crystal & symmetry & case & measured & method & ΔE$_f$ [eV/atom] \\
\hline
rhombohedral CsZr$_2$(PO$_4$)$_3$ & R$\bar{3}$c & - & - & r2SCAN & -2.97 \\
cubic Pt$_3$Bi$_2$Se$_2$ & I2$_1$3 & - & - & r2SCAN & -0.34 \\
triclinic Sr$_2$P$_2$O$_7$ & P$\bar{1}$ & - & - & HSE06 & -2.90 \\
monoclinic Cr$_2$Ta$_3$O$_{12}$ & P2/c & - & - & r2SCAN & -2.42 \\
tetragonal AgHg$_2$ & I4/mmm & - & - & r2SCAN+rVV10 & 0.05 \\
triclinic Pd$_4$Te$_3$Br$_4$ & P$\bar{1}$ & - & - & HSE06+D3 & -0.43 \\
ilmenite CdTiO3 & R-3 & - & formation enthalpy -1186.6 kJ/mol (hexagonal, 298 K) & HSE06 & -2.39 \\
tetragonal Cu$_{16}$Al$_{32}$F & I$\bar{4}$2m & no spin & - & r2SCAN & -0.21 \\
Li2SiTe3 & Cc & - & - & HSE06 & -0.64 \\
C15 HfW$_2$ & - & - & - & r2SCAN & -0.17 \\
rhombohedral Hf$_2$Nb$_2$C$_3$ & R$\bar{3}$m & - & - & r2SCAN & -0.87 \\
tetragonal BiGa$_2$Se$_4$ & P4/nnc & - & - & r2SCAN & -0.64 \\
monoclinic Na$_2$CN$_2$ & C2/m & - & - & r2SCAN+rVV10 & -0.61 \\
Nb$_2$GeC MAX phase & P6$_3$/mmc & - & - & PBEsol & -0.62 \\
TlPd2Se3 & P-3m1 & - & - & r2SCAN+rVV10 & -0.45 \\
tetragonal ThPt$_2$Al$_2$ & P4/nmm & - & - & r2SCAN & -1.20 \\